## ZrTi4N4 in #87, (001) biaxial strain, ε_∥ = -4.5%, ε_⊥ = 0
r²SCAN+SOC results
calculated band gap: 0.00 eV

## TiCu2Ga in Fm-3m
GGA-PBEsol results
electron-phonon coupling constant λ: 0.324
electrons' mean free path at 300 K: 6.069 nm

## BaCa2SeO6 in R-3, +2% biaxial strain in the (0001) plane, other dimensions held
HSE results
calculated smallest direct gap: 4.666 eV
energy relative to the unstrained cell: 8.946 meV/atom
mean in-plane stress, positive in tension: 4.782 GPa

## RuAuBi2O6 in R3
r²SCAN results
magnetic moment: 0.30 μB per atom

## Ti3C in #167, in the Ti3O lattice
MACE-MPA-0 (machine-learned potential) results
lowest optical phonon at the zone centre (negative if imaginary): 118.2 cm⁻¹

## MnCo5Pt2 in I4/mmm
MS-B86bl results
magnetic moment: 1.70 μB per atom

## Pt2Ti in #71
HSE results
formation energy: -1.03 eV per atom

## Ta2O5 (ditantalum pentoxide) in #12, under biaxial strain of +2% in the (100) plane
GGA-PBEsol results
lowest optical phonon at the zone centre (negative if imaginary): 109.0 cm⁻¹
mean electronic relative permittivity: 3.709
long-wavelength refractive index (mean over directions): 1.926
observed: unstrained Ta2O5 (phase not stated): electronic permittivity = 4.84 (from refractive index squared), refractive index = 2.24 (single crystal, at 514.5 nm)

## AlPt2Ti3 in #123
HSE results
elastic constant C33: 279.3 GPa
elastic constant C44: 115.3 GPa
Poisson's ratio (Hill average): 0.317
longitudinal speed of sound in a polycrystal: 5.202 km/s
transverse speed of sound in a polycrystal: 2.691 km/s
elastic Debye temperature: 360.3 K

## Al3P2As in #115, pressurized to 4 GPa
r²SCAN results
volume: 20.4 Å³ per atom

## Ba3ZnN2O in P4/mmm
TM results
volume: 21.8 Å³ per atom

## VRu in Cmmm
r²SCAN results
formation energy: -0.28 eV per atom